Si in Fd-3m, cleavage through a sheet of interstitial H in the (111) plane, 1.95 H per nm² or 1 per 4 primitive cells of the plane, neutral cell, cut between atomic planes 2.36 Å apart by r2SCAN (remark: may be of another magnetic state) -> decohesion energy without relaxation at a separation of 0.25 Å beyond the equilibrium interplanar spacing 0.212 J/m2, decohesion energy without relaxation at a separation of 0.45 Å beyond the equilibrium interplanar spacing 0.533 J/m2, decohesion energy without relaxation at a separation of 0.55 Å beyond the equilibrium interplanar spacing 0.706 J/m2, decohesion energy without relaxation at a separation of 0.65 Å beyond the equilibrium interplanar spacing 0.879 J/m2, decohesion energy without relaxation at a separation of 0.9 Å beyond the equilibrium interplanar spacing 1.293 J/m2, decohesion energy without relaxation at a separation of 1.4 Å beyond the equilibrium interplanar spacing 1.961 J/m2
a 4-layer stack of WS2 in AbA BcB CaC AbA stacking, sites lettered from the bottom, anions in capitals, doped by two symmetric gates, carriers at 300 K, atoms held fixed by r2SCAN+rVV10 (remark: not checked against measurements) -> share of the doped holes in layer 3 from the bottom at p2D = 1×10¹³ cm⁻² 0.43, share of the doped holes in layer 4 from the bottom at p2D = 1×10¹³ cm⁻² 0.19, share of the doped holes in layer 1 from the bottom at p2D = 0.3×10¹³ cm⁻² 0.06, share of the doped holes in layer 2 from the bottom at p2D = 0.3×10¹³ cm⁻² 0.29, share of the doped holes in layer 3 from the bottom at p2D = 0.3×10¹³ cm⁻² 0.46, share of the doped holes in layer 4 from the bottom at p2D = 0.3×10¹³ cm⁻² 0.19
bare TiN(100), reaction [CH3O]* + Hf(NMe2)4 → NMe2* + [CH3O]Hf(NMe2)3 (Hf(NMe2)4 = tetrakis(dimethylamido)hafnium) at a full inhibitor layer of trimethoxy(propyl)silane (bound by Si(nPr)(OMe)3 → SiC5H13O2* + CH3O*; 1.7 per nm²), 1.78 nm² cell, gas at 10 Pa by transition-state theory on r2SCAN+rVV10 (remark: not checked against measurements; an unconfirmed saddle; other bonds change too; with estimated vibrations) -> log10 of the back-reaction rate constant in s⁻¹ at 250 °C 5.9
bare TiN(100) versus amorphous Al2O3 with 7.2 OH per nm², initial uptake of bis(tert-butylimido)bis(dimethylamido)molybdenum after the inhibitor 3-hexyne (100 Pa; a full layer wherever it stays), precursor at 10 Pa by transition-state theory on r2SCAN+rVV10 (no better than guessing on published processes) (remark: this method missed its lab check on sticking probabilities; first steps on ideal surfaces, not a film's selectivity; one patch of a glass that a learned potential made; the limits are for a further step that takes 1 s or no time; the slab has a lower form; this approach missed its lab check on selectivity; uptake on TiN(100) is rough) -> lower bound on log10 of the TiN(100):Al₂O₃ uptake-rate ratio at 250 °C -26.3, lower bound on log10 of the TiN(100):Al₂O₃ uptake-rate ratio at 350 °C -25.2, log10 of the TiN(100)/Al₂O₃ uptake rate ratio, upper limit, at 250 °C -25.3, log10 of the TiN(100)/Al₂O₃ uptake rate ratio, upper limit, at 350 °C -22.4